Simulation summary

According to DFT-r2SCAN, a nitrogen interstitial in W2N3 (Cm) has a N–host binding energy for a single guest atom of -4.07 eV, an excess volume of the cell with one added N atom over the pristine cell of 9.5 Å^3 and a change in total magnetic moment of the cell on adding one N atom of 0.58 μB. According to DFT (LDA), interstitial N in Y4Si3 (I-43d) has a N–host binding energy for a single guest atom of 1.51 eV, an excess volume of the cell with one added N atom over the pristine cell of 5.0 Å^3 and a change in total magnetic moment of the cell on adding one N atom of 0.00 μB. According to DFT-r2SCAN, the nitrogen interstitial in In5NiEu (P4/mmm) has a N–host binding energy for a single guest atom of -0.75 eV, an excess volume of the cell with one added N atom over the pristine cell of 8.5 Å^3 and a change in total magnetic moment of the cell on adding one N atom of 0.00 μB. According to DFT-r2SCAN, interstitial N in Zr3PbO (Cmcm) (remark: with one O atom pushed out of its site, with the framework broken) has a N–host binding energy for a single guest atom of 3.30 eV.